Relaxed structures from a DFT study of Cu on Ga's site at the threading edge (a-type) dislocation in GaN (P63mc)

They can include metastable forms and reference structures, such as a clean host or a free molecule. Learned potentials proposed many of the starting structures, and made any amorphous part.

The defect in the dipole's cell (CuGa339N340, charge -2), relaxed in r2SCAN:
680
Lattice="27.1075 0 -0.0001 1.6682 27.6389 -0.0003 0 0 10.3674" pbc="T T T"
Ga 16.111 0.289 -0.001
Ga 2.532 0.549 -0.001
Ga 7.628 3.455 0
Ga 18.028 8.423 0
Ga 21.158 8.379 -0.001
Ga 24.293 8.424 -0.001
Ga 14.938 8.551 0
Ga 27.396 8.556 -0.001
Ga 11.923 8.756 -0.001
Ga 21.181 19.502 0.095
Cu 20.575 22.103 0.241
N 18.026 8.428 1.949
N 21.157 8.381 1.949
N 24.295 8.427 1.948
N 14.931 8.565 1.948
N 27.403 8.566 1.947
N 3.32 8.789 1.938
N 11.914 8.779 1.94
N 6.137 9.188 1.89
N 9.097 9.175 1.892
N 19.627 11.177 1.939
N 22.694 11.172 1.939
N 16.588 11.309 1.94
N 25.742 11.297 1.94
N 1.63 11.524 1.94
N 13.598 11.528 1.94
N 4.564 11.821 1.925
N 10.668 11.816 1.926
N 7.619 11.938 1.921
N 21.161 13.921 1.925
N 18.146 14.037 1.928
N 24.183 14.013 1.927
N 15.175 14.285 1.937
N 27.158 14.265 1.937
N 3.026 14.514 1.935
N 12.202 14.52 1.935
N 6.075 14.653 1.934
N 9.159 14.655 1.934
N 19.68 16.718 1.904
N 22.653 16.685 1.901
N 16.748 17.035 1.931
N 25.584 17 1.932
N 1.466 17.232 1.935
N 13.758 17.252 1.935
N 4.52 17.378 1.939
N 7.616 17.429 1.94
N 10.709 17.387 1.939
N 21.188 19.48 1.945
N 23.923 19.732 1.92
N 18.414 19.771 1.914
N 26.911 19.939 1.927
N 15.414 19.974 1.928
N 2.894 20.081 1.941
N 12.328 20.106 1.941
N 6.037 20.163 1.945
N 9.192 20.172 1.945
N 19.476 0.165 1.966
N 22.837 0.201 1.967
N 16.11 0.263 1.968
N 26.234 0.343 1.963
N 2.535 0.519 1.964
N 12.709 0.458 1.965
N 5.936 0.672 1.969
N 9.306 0.65 1.969
N 17.835 2.917 1.963
N 21.15 2.886 1.963
N 24.481 2.946 1.962
N 14.49 3.039 1.965
N 0.747 3.082 1.963
N 11.088 3.24 1.969
N 4.164 3.271 1.968
N 7.628 3.448 1.982
N 19.525 5.625 1.958
N 22.784 5.63 1.958
N 16.262 5.699 1.96
N 26.064 5.713 1.959
N 2.283 5.872 1.964
N 12.958 5.853 1.965
N 5.699 6.144 1.975
N 9.553 6.125 1.976
N 17.532 22.542 1.955
N 24.746 22.492 1.963
N 28.135 22.694 1.953
N 4.337 22.831 1.953
N 14.166 22.75 1.951
N 7.612 22.893 1.954
N 10.879 22.866 1.953
N 19.424 25.111 1.976
N 22.848 25.08 1.973
N 26.284 25.245 1.96
N 15.993 25.323 1.96
N 2.578 25.425 1.958
N 12.611 25.514 1.96
N 5.942 25.564 1.96
N 9.274 25.6 1.961
N 21.159 22.294 2.135
Ga 19.728 18.536 2.542
Ga 22.62 18.494 2.543
Ga 23.006 21.448 2.54
Ga 19.486 2.005 2.591
Ga 22.821 2.038 2.592
Ga 16.144 2.103 2.593
Ga 26.191 2.174 2.593
Ga 12.756 2.297 2.594
Ga 2.488 2.354 2.595
Ga 5.921 2.529 2.598
Ga 9.33 2.507 2.598
Ga 21.154 4.723 2.592
Ga 17.878 4.754 2.592
Ga 24.44 4.781 2.592
Ga 0.655 4.913 2.593
Ga 14.577 4.875 2.593
Ga 4.049 5.105 2.597
Ga 11.201 5.077 2.598
Ga 7.636 5.311 2.636
Ga 16.432 7.536 2.594
Ga 19.577 7.463 2.593
Ga 22.74 7.467 2.593
Ga 25.895 7.548 2.594
Ga 1.899 7.693 2.595
Ga 13.334 7.678 2.595
Ga 4.912 7.904 2.595
Ga 10.322 7.889 2.596
Ga 21.159 10.216 2.592
Ga 18.072 10.265 2.592
Ga 24.252 10.264 2.592
Ga 15.026 10.407 2.592
Ga 27.308 10.406 2.592
Ga 3.198 10.63 2.59
Ga 12.034 10.623 2.59
Ga 6.116 10.977 2.589
Ga 9.117 10.969 2.59
Ga 19.626 13.005 2.586
Ga 22.694 12.999 2.586
Ga 16.597 13.147 2.587
Ga 25.735 13.132 2.588
Ga 1.611 13.37 2.588
Ga 13.619 13.377 2.587
Ga 4.583 13.634 2.591
Ga 10.649 13.632 2.591
Ga 7.617 13.739 2.591
Ga 21.159 15.735 2.576
Ga 24.193 15.836 2.577
Ga 18.138 15.866 2.575
Ga 15.192 16.136 2.583
Ga 27.144 16.114 2.585
Ga 3.027 16.345 2.588
Ga 12.202 16.353 2.588
Ga 6.078 16.475 2.591
Ga 9.154 16.477 2.591
Ga 16.86 18.893 2.576
Ga 25.473 18.855 2.579
Ga 1.379 19.073 2.583
Ga 13.841 19.094 2.583
Ga 4.48 19.21 2.588
Ga 10.747 19.22 2.587
Ga 7.616 19.259 2.589
Ga 19.26 21.493 2.554
Ga 26.49 21.742 2.565
Ga 15.799 21.785 2.566
Ga 2.711 21.907 2.581
Ga 12.497 21.935 2.58
Ga 5.986 21.994 2.585
Ga 9.239 22.005 2.585
Ga 21.142 24.154 2.58
Ga 24.594 24.312 2.575
Ga 17.674 24.367 2.574
Ga 28.017 24.517 2.582
Ga 14.268 24.582 2.581
Ga 4.284 24.663 2.585
Ga 7.614 24.729 2.587
Ga 10.927 24.703 2.585
Ga 22.825 26.923 2.587
Ga 19.45 26.956 2.589
Ga 26.226 27.074 2.589
Ga 16.047 27.157 2.589
Ga 2.529 27.254 2.59
Ga 5.928 27.406 2.59
Ga 9.286 27.446 2.59
Ga 12.646 27.356 2.589
Ga 7.613 8.452 2.719
N 16.439 7.532 4.54
N 19.579 7.464 4.541
N 22.739 7.47 4.541
N 25.889 7.547 4.539
N 1.881 7.684 4.534
N 13.351 7.666 4.535
N 4.877 7.879 4.524
N 10.355 7.863 4.526
N 7.612 8.159 4.512
N 18.065 10.25 4.534
N 21.159 10.204 4.534
N 24.258 10.25 4.534
N 15.017 10.386 4.534
N 27.317 10.387 4.533
N 3.208 10.609 4.53
N 12.023 10.601 4.531
N 6.131 10.935 4.507
N 9.101 10.924 4.508
N 19.617 12.982 4.524
N 22.702 12.977 4.524
N 16.577 13.119 4.526
N 25.754 13.106 4.526
N 1.63 13.345 4.53
N 13.599 13.35 4.531
N 4.6 13.609 4.523
N 10.632 13.605 4.524
N 7.617 13.716 4.52
N 21.157 15.7 4.508
N 18.113 15.827 4.51
N 24.216 15.8 4.509
N 15.175 16.106 4.526
N 27.16 16.086 4.526
N 3.042 16.323 4.529
N 12.187 16.329 4.53
N 6.084 16.458 4.53
N 9.149 16.46 4.53
N 22.653 18.429 4.462
N 19.678 18.469 4.463
N 25.479 18.82 4.516
N 16.849 18.857 4.517
N 1.385 19.053 4.531
N 13.834 19.073 4.53
N 4.485 19.2 4.536
N 10.743 19.209 4.536
N 7.616 19.253 4.537
N 15.777 21.79 4.538
N 26.512 21.75 4.539
N 2.718 21.916 4.544
N 12.491 21.941 4.543
N 5.988 22.003 4.544
N 9.239 22.011 4.544
N 17.654 24.415 4.546
N 24.606 24.365 4.549
N 14.257 24.61 4.547
N 28.026 24.552 4.548
N 4.29 24.689 4.549
N 7.615 24.749 4.55
N 10.922 24.723 4.549
N 19.486 2.04 4.557
N 16.139 2.137 4.557
N 22.826 2.072 4.556
N 26.195 2.211 4.554
N 12.75 2.332 4.56
N 2.491 2.39 4.558
N 9.325 2.533 4.568
N 5.923 2.555 4.568
N 21.155 4.743 4.55
N 17.879 4.774 4.551
N 24.44 4.803 4.55
N 0.651 4.938 4.552
N 14.58 4.897 4.553
N 4.045 5.133 4.561
N 11.203 5.104 4.562
N 7.632 5.324 4.595
N 19.161 21.52 4.552
N 23.107 21.471 4.552
N 21.126 24.222 4.58
N 19.443 27.004 4.56
N 22.828 26.967 4.561
N 26.235 27.117 4.555
N 16.036 27.198 4.556
N 2.536 27.293 4.554
N 5.932 27.436 4.557
N 12.637 27.387 4.557
N 9.284 27.471 4.557
Ga 19.476 0.18 5.186
Ga 22.829 0.218 5.185
Ga 16.116 0.282 5.184
Ga 26.227 0.37 5.183
Ga 2.531 0.548 5.183
Ga 12.714 0.481 5.182
Ga 5.936 0.691 5.183
Ga 9.31 0.667 5.182
Ga 17.838 2.931 5.183
Ga 21.149 2.9 5.183
Ga 24.477 2.964 5.183
Ga 0.742 3.108 5.182
Ga 14.495 3.058 5.182
Ga 4.162 3.301 5.182
Ga 11.091 3.266 5.182
Ga 7.629 3.455 5.183
Ga 19.528 5.63 5.182
Ga 22.781 5.637 5.181
Ga 16.269 5.704 5.18
Ga 26.057 5.723 5.179
Ga 2.273 5.883 5.175
Ga 12.968 5.859 5.176
Ga 9.555 6.147 5.172
Ga 5.7 6.17 5.171
Ga 18.028 8.421 5.183
Ga 21.158 8.377 5.183
Ga 24.293 8.423 5.183
Ga 14.937 8.55 5.184
Ga 27.397 8.555 5.183
Ga 3.31 8.769 5.182
Ga 11.924 8.756 5.183
Ga 6.166 9.132 5.161
Ga 9.066 9.118 5.162
Ga 19.624 11.168 5.183
Ga 22.697 11.164 5.183
Ga 16.58 11.294 5.182
Ga 25.749 11.284 5.183
Ga 1.637 11.506 5.18
Ga 13.591 11.508 5.18
Ga 4.582 11.795 5.177
Ga 10.65 11.789 5.177
Ga 7.619 11.915 5.176
Ga 21.16 13.909 5.179
Ga 18.134 14.021 5.179
Ga 24.194 14 5.18
Ga 15.164 14.267 5.177
Ga 27.168 14.251 5.177
Ga 3.039 14.496 5.18
Ga 12.189 14.501 5.18
Ga 6.08 14.641 5.181
Ga 9.153 14.641 5.181
Ga 19.665 16.692 5.177
Ga 22.665 16.664 5.178
Ga 16.748 17.022 5.17
Ga 25.582 16.992 5.17
Ga 1.467 17.22 5.18
Ga 13.756 17.237 5.179
Ga 4.521 17.369 5.182
Ga 7.616 17.423 5.182
Ga 10.707 17.377 5.182
Ga 23.873 19.721 5.157
Ga 18.454 19.755 5.165
Ga 26.879 19.933 5.176
Ga 15.44 19.965 5.174
Ga 2.879 20.081 5.179
Ga 12.341 20.103 5.179
Ga 6.032 20.165 5.181
Ga 9.195 20.173 5.181
Ga 21.095 22.345 5.222
Ga 24.719 22.514 5.159
Ga 17.548 22.566 5.163
Ga 28.114 22.713 5.172
Ga 4.327 22.848 5.178
Ga 14.183 22.765 5.172
Ga 7.612 22.906 5.179
Ga 10.887 22.879 5.178
Ga 19.429 25.132 5.194
Ga 22.834 25.094 5.198
Ga 16.006 25.343 5.178
Ga 26.266 25.268 5.181
Ga 2.568 25.451 5.18
Ga 12.618 25.533 5.178
Ga 5.94 25.585 5.18
Ga 9.277 25.617 5.18
Ga 21.178 19.19 5.277
N 22.834 0.197 7.15
N 16.107 0.266 7.149
N 26.235 0.343 7.146
N 2.535 0.519 7.147
N 12.707 0.46 7.148
N 17.836 2.917 7.147
N 21.149 2.885 7.146
N 24.48 2.945 7.146
N 14.49 3.041 7.148
N 0.746 3.082 7.147
N 19.526 5.625 7.142
N 22.783 5.629 7.142
N 16.262 5.699 7.144
N 26.064 5.713 7.143
N 2.283 5.872 7.147
N 12.958 5.853 7.149
N 18.026 8.429 7.133
N 21.158 8.382 7.132
N 24.295 8.428 7.132
N 14.931 8.565 7.132
N 27.402 8.567 7.131
N 3.32 8.789 7.122
N 11.914 8.779 7.124
N 6.137 9.188 7.074
N 9.097 9.175 7.076
N 19.627 11.18 7.123
N 22.694 11.174 7.123
N 16.589 11.31 7.125
N 25.741 11.298 7.124
N 1.63 11.523 7.122
N 13.599 11.528 7.123
N 4.564 11.821 7.108
N 10.668 11.816 7.109
N 7.619 11.938 7.104
N 21.161 13.926 7.108
N 18.147 14.041 7.114
N 24.182 14.017 7.113
N 15.176 14.284 7.12
N 27.158 14.264 7.119
N 3.026 14.513 7.119
N 12.202 14.52 7.119
N 6.075 14.653 7.117
N 9.159 14.655 7.118
N 19.678 16.734 7.098
N 22.653 16.703 7.097
N 16.748 17.034 7.11
N 25.585 16.995 7.108
N 1.467 17.232 7.12
N 13.757 17.252 7.12
N 4.521 17.377 7.123
N 7.616 17.429 7.124
N 10.709 17.387 7.123
N 21.179 19.472 7.066
N 23.934 19.713 7.077
N 18.409 19.771 7.087
N 26.914 19.938 7.114
N 15.411 19.975 7.113
N 2.895 20.081 7.123
N 12.327 20.106 7.124
N 6.037 20.163 7.128
N 9.191 20.172 7.128
N 24.78 22.504 7.117
N 17.507 22.555 7.119
N 28.142 22.696 7.129
N 4.339 22.832 7.134
N 14.161 22.752 7.131
N 7.613 22.893 7.136
N 10.878 22.867 7.135
N 26.288 25.245 7.145
N 15.984 25.327 7.142
N 2.579 25.425 7.141
N 12.608 25.515 7.143
N 5.943 25.565 7.143
N 9.274 25.6 7.144
N 19.475 0.16 7.153
N 5.936 0.673 7.153
N 9.306 0.651 7.153
N 11.087 3.241 7.153
N 4.164 3.271 7.152
N 7.628 3.448 7.166
N 5.699 6.145 7.158
N 9.553 6.126 7.16
N 21.057 22.316 7.169
N 19.397 25.117 7.153
N 22.852 25.064 7.16
Ga 19.173 21.516 7.733
Ga 19.486 2.003 7.778
Ga 22.82 2.035 7.778
Ga 16.142 2.104 7.778
Ga 26.191 2.174 7.777
Ga 12.755 2.299 7.778
Ga 2.488 2.354 7.779
Ga 5.921 2.529 7.781
Ga 9.33 2.508 7.781
Ga 21.153 4.722 7.777
Ga 17.878 4.754 7.777
Ga 24.439 4.78 7.776
Ga 0.654 4.913 7.777
Ga 14.576 4.876 7.777
Ga 4.049 5.105 7.781
Ga 11.201 5.078 7.782
Ga 7.636 5.311 7.82
Ga 16.433 7.536 7.778
Ga 19.577 7.463 7.777
Ga 22.739 7.467 7.777
Ga 25.894 7.549 7.778
Ga 1.899 7.693 7.779
Ga 13.334 7.678 7.779
Ga 4.912 7.904 7.778
Ga 10.322 7.89 7.779
Ga 21.159 10.217 7.776
Ga 18.072 10.266 7.777
Ga 24.251 10.264 7.777
Ga 15.026 10.408 7.776
Ga 27.308 10.407 7.776
Ga 3.198 10.629 7.773
Ga 12.034 10.623 7.773
Ga 6.116 10.977 7.773
Ga 9.117 10.969 7.773
Ga 19.627 13.008 7.772
Ga 22.693 13.002 7.772
Ga 16.598 13.149 7.772
Ga 25.734 13.134 7.773
Ga 1.611 13.369 7.771
Ga 13.619 13.377 7.771
Ga 4.583 13.634 7.774
Ga 10.649 13.632 7.774
Ga 7.617 13.738 7.774
Ga 21.158 15.742 7.764
Ga 24.192 15.843 7.768
Ga 18.139 15.871 7.767
Ga 15.192 16.135 7.766
Ga 27.144 16.111 7.767
Ga 3.028 16.344 7.773
Ga 12.201 16.352 7.772
Ga 6.078 16.474 7.774
Ga 9.154 16.476 7.774
Ga 22.611 18.52 7.762
Ga 19.725 18.56 7.761
Ga 25.483 18.84 7.76
Ga 16.855 18.889 7.756
Ga 1.384 19.071 7.769
Ga 13.838 19.093 7.767
Ga 4.482 19.209 7.771
Ga 10.746 19.219 7.771
Ga 7.616 19.259 7.772
Ga 23.205 21.422 7.801
Ga 26.519 21.743 7.762
Ga 15.785 21.788 7.752
Ga 2.717 21.907 7.764
Ga 12.493 21.936 7.763
Ga 5.987 21.994 7.768
Ga 9.239 22.005 7.768
Ga 21.108 24.144 7.841
Ga 24.602 24.317 7.776
Ga 17.657 24.376 7.767
Ga 28.022 24.518 7.769
Ga 14.263 24.584 7.766
Ga 4.285 24.664 7.769
Ga 7.613 24.729 7.77
Ga 10.925 24.703 7.769
Ga 22.822 26.911 7.787
Ga 19.444 26.956 7.784
Ga 26.227 27.074 7.775
Ga 16.044 27.161 7.773
Ga 2.53 27.255 7.774
Ga 5.928 27.406 7.774
Ga 9.285 27.446 7.774
Ga 12.645 27.358 7.773
Ga 7.613 8.452 7.903
N 19.486 2.042 9.741
N 16.133 2.146 9.741
N 22.828 2.075 9.74
N 26.196 2.212 9.738
N 12.748 2.335 9.743
N 2.492 2.391 9.742
N 21.155 4.744 9.734
N 17.879 4.776 9.735
N 24.441 4.804 9.734
N 0.651 4.939 9.735
N 14.578 4.9 9.737
N 4.045 5.133 9.744
N 11.202 5.105 9.746
N 16.439 7.534 9.724
N 19.579 7.465 9.725
N 22.739 7.471 9.725
N 25.888 7.548 9.722
N 1.88 7.684 9.718
N 13.351 7.668 9.719
N 4.877 7.878 9.707
N 10.355 7.863 9.709
N 7.612 8.159 9.696
N 21.159 10.207 9.718
N 18.067 10.252 9.718
N 24.256 10.252 9.718
N 15.019 10.388 9.718
N 27.315 10.389 9.717
N 3.209 10.607 9.713
N 12.023 10.6 9.714
N 6.131 10.934 9.691
N 9.102 10.924 9.692
N 19.62 12.988 9.708
N 22.699 12.983 9.708
N 16.584 13.126 9.711
N 25.748 13.112 9.711
N 1.633 13.339 9.713
N 13.599 13.347 9.714
N 4.601 13.608 9.707
N 10.632 13.604 9.708
N 7.618 13.715 9.704
N 21.156 15.713 9.689
N 18.131 15.849 9.699
N 24.198 15.821 9.698
N 15.171 16.098 9.709
N 27.168 16.071 9.709
N 3.045 16.32 9.713
N 12.185 16.328 9.713
N 6.085 16.457 9.713
N 9.149 16.459 9.714
N 19.725 18.537 9.677
N 22.604 18.498 9.675
N 16.822 18.833 9.696
N 25.522 18.777 9.694
N 1.402 19.048 9.714
N 13.823 19.07 9.714
N 4.491 19.198 9.719
N 10.74 19.208 9.719
N 7.617 19.252 9.72
N 23.377 21.376 9.691
N 18.959 21.479 9.662
N 15.738 21.791 9.723
N 26.57 21.751 9.727
N 2.736 21.916 9.726
N 12.479 21.941 9.726
N 5.993 22.003 9.728
N 9.236 22.011 9.728
N 17.639 24.423 9.736
N 24.61 24.361 9.741
N 14.25 24.613 9.732
N 28.032 24.555 9.733
N 4.292 24.691 9.733
N 10.92 24.724 9.733
N 7.615 24.75 9.734
N 19.423 27.026 9.749
N 26.237 27.119 9.738
N 16.029 27.205 9.739
N 2.538 27.296 9.737
N 5.933 27.437 9.74
N 12.635 27.39 9.74
N 9.283 27.472 9.741
N 9.324 2.535 9.752
N 5.923 2.556 9.752
N 7.631 5.324 9.778
N 21.092 24.299 9.752
N 22.837 26.973 9.75
Ga 6.166 9.132 10.345
Ga 9.066 9.118 10.346
Ga 18.408 19.745 10.343
Ga 23.941 19.687 10.349
Ga 19.475 0.173 10.361
Ga 22.827 0.216 10.366
Ga 26.227 0.37 10.366
Ga 12.711 0.484 10.366
Ga 5.936 0.692 10.366
Ga 9.309 0.669 10.366
Ga 17.837 2.93 10.365
Ga 21.15 2.898 10.366
Ga 24.477 2.965 10.366
Ga 0.742 3.109 10.366
Ga 14.493 3.062 10.366
Ga 4.162 3.302 10.365
Ga 11.09 3.268 10.365
Ga 19.528 5.631 10.365
Ga 22.781 5.638 10.365
Ga 16.269 5.705 10.363
Ga 26.057 5.724 10.363
Ga 2.273 5.883 10.358
Ga 12.968 5.861 10.359
Ga 9.554 6.147 10.356
Ga 5.7 6.17 10.355
Ga 3.31 8.768 10.366
Ga 19.625 11.173 10.366
Ga 22.696 11.169 10.366
Ga 16.583 11.298 10.365
Ga 25.746 11.288 10.366
Ga 1.638 11.503 10.364
Ga 13.591 11.507 10.364
Ga 4.582 11.794 10.361
Ga 10.65 11.789 10.361
Ga 7.619 11.914 10.36
Ga 21.16 13.924 10.362
Ga 18.143 14.037 10.361
Ga 24.186 14.015 10.361
Ga 27.171 14.243 10.362
Ga 15.164 14.263 10.361
Ga 3.04 14.494 10.364
Ga 12.189 14.5 10.364
Ga 6.08 14.64 10.365
Ga 9.153 14.641 10.365
Ga 19.69 16.749 10.35
Ga 22.64 16.72 10.35
Ga 16.742 17.013 10.357
Ga 25.594 16.972 10.36
Ga 1.47 17.216 10.362
Ga 13.755 17.235 10.361
Ga 4.523 17.369 10.366
Ga 7.616 17.423 10.366
Ga 10.707 17.377 10.366
Ga 26.896 19.929 10.354
Ga 15.428 19.963 10.355
Ga 2.887 20.081 10.364
Ga 12.335 20.103 10.363
Ga 6.035 20.165 10.365
Ga 9.194 20.173 10.365
Ga 24.758 22.503 10.361
Ga 17.501 22.569 10.352
Ga 28.138 22.714 10.36
Ga 4.336 22.849 10.362
Ga 14.165 22.767 10.357
Ga 7.613 22.907 10.363
Ga 10.882 22.88 10.362
Ga 19.452 25.126 10.362
Ga 22.782 25.059 10.361
Ga 16.003 25.349 10.361
Ga 26.262 25.267 10.363
Ga 2.57 25.454 10.364
Ga 12.616 25.535 10.362
Ga 5.941 25.587 10.364
Ga 9.276 25.619 10.364
